Simulation summary

When Rb2HfCl4F2 [C2/m] is calculated with r²SCAN+rVV10, the ⟨q_Bader⟩(Rb) is 0.89 e, the ⟨q_Bader⟩(Hf) is 2.65 e, the ⟨q_Bader⟩(Cl) is -0.72 e and the ⟨q_Bader⟩(F) is -0.77 e. We ran r²SCAN+U on CsNa2Fe3(P2O7)2Cl [C2/c] and found that its Cs 5p orbital occupancy per atom is 6.0, its centroid of the occupied Cs 5p PDOS (E_VBM = 0) is -7.46 eV, its Fe 3d orbital occupancy per atom is 6.2, its centroid of the occupied Fe 3d PDOS (E_VBM = 0) is -3.24 eV, its P 3p orbital occupancy per atom is 1.1 and its centroid of the occupied P 3p PDOS (E_VBM = 0) is -6.77 eV. We ran DFT (r2SCAN) on BaAu5Ge2 [Immm] and found that its volume is 21.4 Å³/atom. We ran DFT (r2SCAN) on Co₂FeScC [P4/mmm] and found that its bulk modulus B_0 is 166 GPa. When Ta₅HfC₄ [C2/m] is calculated with DFT (r2SCAN), the Drude plasma frequency is 3.16 eV, the RMS Fermi velocity is 4.31 ×10⁵ m/s, the bulk resistivity × electron mean free path is 23.0 ×10⁻¹⁶ Ω m², the plasma frequency along the direction where it is lowest is 2.23 eV, the maximum Drude plasma frequency is 3.73 eV and the ρλ product along the best axis is 16.8 ×10⁻¹⁶ Ω m². When η-carbide-type Cu₂Ti₄O is calculated with DFT (r2SCAN), the imaginary part of the interband dielectric function at 0.5 eV is 48, the imaginary part of the interband dielectric function at 0.75 eV is 38, the imaginary part of the interband dielectric function at 1 eV is 30, the imaginary part of the interband dielectric function at 1.25 eV is 30, the imaginary part of the interband dielectric function at 1.5 eV is 28 and the imaginary part of the interband dielectric function at 2 eV is 20. When BaMn₃P₄O₁₄ [P2₁/c] is calculated with hybrid DFT (HSE06), the theoretical bandgap is 5.22 eV. When NaAgThBr6 [P42nm] is calculated with r²SCAN+rVV10, the energy above hull (E_hull) is 42 meV atom⁻¹, the atomisation energy per atom is 3.73 eV per atom, the crystal density is 4.78 g/cm^3 and the spin-orbit-corrected formation energy per atom is -1.550 eV per atom. When Ta₄Sr₃O₁₂F₂ [R-3m] is calculated with DFT (r2SCAN), the ⟨q_Bader⟩(Sr) is 1.67 e, the ⟨q_Bader⟩(Ta) is 3.06 e, the ⟨q_Bader⟩(O) is -1.30 e and the ⟨q_Bader⟩(F) is -0.83 e. When NpPaLiO₆ [P-31c] is calculated with DFT (r2SCAN), the electron band mass is 26.00 mₑ. When C₇H₅N₃O₆ [P-1] is calculated with r²SCAN+rVV10, the m_e* at 20° from c is 2.5 mₑ, the conduction-band effective mass at 9° from [1−10] is 3.6 mₑ and the conduction-band effective mass at 13° from [11−1] is 19 mₑ. When Sn₄PdIrCa₂ [Amm2] is calculated with DFT (r2SCAN), the imaginary part of the interband dielectric function at 0.5 eV is 43, the imaginary part of the interband dielectric function at 0.75 eV is 31, the imaginary part of the interband dielectric function at 1 eV is 24, the imaginary part of the interband dielectric function at 1.25 eV is 21, the imaginary part of the interband dielectric function at 1.5 eV is 17 and the imaginary part of the interband dielectric function at 2 eV is 16. We ran DFT (r2SCAN) on AlNi₄Y [Cmmm] and found that its bare Drude plasma energy is 4.01 eV, its minimum unscreened plasma energy over polarizations is 3.85 eV, its lowest plasmon energy is 14.49 eV, its plasmonic quality factor −ε_1/ε_2 at 633 nm is 0.41, its absorptance averaged over the solar spectrum in the opaque limit is 35 % and its light transmittance τ_v of a 10 nm layer is 26 %. When manganese disulphide [P2₁/c] is calculated with DFT (r2SCAN), the energy above hull (E_hull) is 237 meV atom⁻¹, the atomisation energy per atom is 3.59 eV per atom and the crystal density is 4.87 g/cm^3. Experimentally, MnS2 (hauerite, Pa-3) has a density of 3.5 g/cm³ (specific gravity of mineral). We ran DFT (r2SCAN) on Rh₄CrMg₃ [P4/mmm] and found that its Cr 3d orbital occupancy per atom is 4.8, its centre of gravity of the occupied Cr 3d states with respect to the Fermi energy is -2.23 eV, its Rh 4d orbital occupancy per atom is 8.7 and its centre of gravity of the occupied Rh 4d states with respect to the Fermi energy is -2.20 eV. We ran DFT (r2SCAN) on SnAlIn [F-43m] and found that its theoretical bandgap is 0.00 eV.